DFT results

Calculations on tetragonal Mg$_3$Pt$_2$Au in P4/mmm, tetragonal ((110) plane strained biaxially by +0.75%) with AM05 yield a calculated band gap of 0.0 eV.
Calculations on orthorhombic CdBeSSe in Pmn2$_1$, orthorhombic ((001) biaxial strain, ε$_∥$ = +2.4%, ε$_⊥$ = 0) with HSE06 yield a calculated band gap of 2.8 eV.
Calculations on monoclinic Ca$_2$Os$_2$Si$_2$C in C2/m, monoclinic with HSE06 yield a calculated band gap of 0.0 eV.
Calculations on In7Sn2 in P-31m (+1.6% biaxial strain in the (11-20) plane) with HSE06 yield a calculated band gap of 0.0 eV.